Simulation summary

When NiBa$_{2}$ in R-3m, rhombohedral is calculated with HSE06, the V/N is 43.8 Å^3/atom.